DFT results

According to r2SCAN+rVV10, polar Pca2₁ ZrO₂ with cation-site fractions of 3.12% Ba and 3.12% Mo (fully relaxed, single Zr₃₀BaMoO₆₄ SQS) has a mean Born effective charge of Ba of 2.94 e, a mean Born effective charge of Zr of 5.40 e, a mean Born effective charge of Mo of 6.41 e and a mean Born effective charge of O of -2.68 e.